Calculated properties

## W2Ta6Ti [C2/m]
r2SCAN results
C_abs/V of a small sphere in water (400–700 nm): 15 μm²/μm³
C_abs/V of a small sphere in water (700–1350 nm): 4.8 μm²/μm³

## PaTlOBr4 [C2/m]
r2SCAN+rVV10 results
first-neighbor distance r(Pa–O): 2.07 Å
first-neighbor distance r(Pa–Br): 2.76 Å
first-neighbor distance r(Tl–Br): 3.42 Å

## Mg8LaSb6 [R-3]
r2SCAN+rVV10 results
unscreened plasma energy of the conduction electrons: 2.40 eV
minimum unscreened plasma energy over polarizations: 0.69 eV
lowest bulk plasmon energy: 13.36 eV
solar-weighted absorptance of an optically thick sample: 64 %
light transmittance τv of a 10 nm layer: 40 %
spectral width of the hyperbolic regime: 0.38 eV

## Ir2RhLa4 [C2/m]
r2SCAN results
B0: 60 GPa

## AlTi4Sb [C2/m]
r2SCAN results
μ0M: 0.076 T
spin polarization P at the Fermi energy: 23 %

## HfSnO4 [I41md]
r2SCAN results
stiffness coefficient c11: 435 GPa
stiffness coefficient c12: 21.2 GPa
stiffness coefficient c13: 157 GPa
stiffness coefficient c33: 433 GPa
stiffness coefficient c44: 104 GPa
stiffness coefficient c66: 41.2 GPa

## Ag6AtCl5 [C2/m]
r2SCAN results
average Bader volume per Ag atom: 19.9 Å³
average Bader volume per At atom: 35.7 Å³
average Bader volume per Cl atom: 24.1 Å³

## Au2CoY6 [P21/c]
r2SCAN results
computed E_gap: 0.00 eV

## LiEuBO3 [C2/m]
r2SCAN results
magnetic moment on the europium atom: 6.75 μB

## SrFeSn(PO4)3 [R-3]
r2SCAN+U results
first-neighbor distance r(P–O): 1.52 Å
first-neighbor distance r(Fe–O): 1.98 Å
first-neighbor distance r(Sn–O): 2.00 Å
first-neighbor distance r(Sr–O): 2.55 Å

## Ga4IrRh2Y [R-3m]
r2SCAN results
Vzz at the Y nucleus: 1.70 ×10²¹ V/m²
ηQ(Y): 0.00
Vzz at the Rh nucleus: -1.81 ×10²¹ V/m²
ηQ(Rh): 0.00

## OsNdO4 [Pna21]
r2SCAN results
⟨q_Bader⟩(Nd): 2.27 e
⟨q_Bader⟩(Os): 2.37 e
⟨q_Bader⟩(O): -1.16 e

## TlScC2O6 [C2/c]
r2SCAN results
computed lowest direct energy gap with spin–orbit effects: 4.39 eV

## C22H12Br4FeO2S16 [P1]
r2SCAN+rVV10 results
⟨q_Bader⟩(Fe): 1.34 e
⟨q_Bader⟩(H): 0.11 e
⟨q_Bader⟩(C): -0.13 e
⟨q_Bader⟩(O): -1.18 e
⟨q_Bader⟩(S): 0.30 e
⟨q_Bader⟩(Br): -0.55 e

## RhBiGeO6 [P-31c]
r2SCAN results
⟨q_Bader⟩(Bi): 2.16 e
⟨q_Bader⟩(Rh): 1.80 e
⟨q_Bader⟩(Ge): 2.52 e
⟨q_Bader⟩(O): -1.08 e

## GaPdIrMg [Pmmm]
r2SCAN results
Vzz at the Mg nucleus: 1.19 ×10²¹ V/m²
ηQ(Mg): 0.02
absolute value of the nuclear quadrupole coupling constant of magnesium: 5.72 MHz
highest pure quadrupole resonance frequency of magnesium: 1.72 MHz
Vzz at the Pd nucleus: 4.52 ×10²¹ V/m²
ηQ(Pd): 0.63

## Pt5LaGe2 [Immm]
r2SCAN results
Vzz at the La nucleus: 8.55 ×10²¹ V/m²
ηQ(La): 0.35
absolute value of the nuclear quadrupole coupling constant of lanthanum: 42.6 MHz
highest pure quadrupole resonance frequency of lanthanum: 9.01 MHz
Vzz at the Ge nucleus: 9.85 ×10²¹ V/m²
ηQ(Ge): 0.10

## Pd2IrMg3 [Cmmm]
r2SCAN results
⟨q_Bader⟩(Mg): 1.60 e
⟨q_Bader⟩(Ir): -2.04 e
⟨q_Bader⟩(Pd): -1.37 e

## Al12Ir6Ca [R-3m]
r2SCAN results
average volume per atom: 16.8 Å³ per atom

## Ga3MgLa [I-4m2]
r2SCAN results
reflectance trough wavelength: 700 nm
dip reflectivity R_dip: 55 %

## C18H15ClN2O2S [P-1]
r2SCAN+rVV10 results
⟨q_Bader⟩(C): 0.10 e
⟨q_Bader⟩(H): 0.08 e
⟨q_Bader⟩(O): -1.39 e
⟨q_Bader⟩(N): -1.29 e
⟨q_Bader⟩(S): 2.63 e
⟨q_Bader⟩(Cl): -0.25 e

## C12H17BO4S [P-1]
r2SCAN+rVV10 results
energy spacing of the two uppermost valence bands: 0.00 eV

## Co3Ni2 [R-3m]
r2SCAN results
⟨q_Bader⟩(Co): 0.04 e
⟨q_Bader⟩(Ni): -0.05 e

## TaPtMgO6 [P42nm]
r2SCAN results
normalized volume derivative of the magnetic moment, (V/M)(dM/dV): 0.34
K: 196 GPa